Simulation summary

compound  case  functional  remark  quadrupole coupling constant C_Q of ¹¹⁵In [MHz]
InGaZnO4 quenched into the amorphous state at 270 K ps⁻¹  In atom (bonded to 5 O and 1 H; to 5 O without the defect; 1.91 Å from the defect) at an O vacancy holding one H (charge -1; as H on metal; the missing O was bonded to 2 In and 2 Zn; nearest metals Zn at 1.9 Å, In at 2.0 Å, In at 2.5 Å, Zn at 2.8 Å and In at 3.5 Å)  LAK on r²SCAN geometries  such values missed their lab check, which had only other elements; a learned potential made the glass; metals trap two of the electrons, and in HSE06 such forms are almost never as stable as charge +1; includes a lasting rearrangement of the glass  233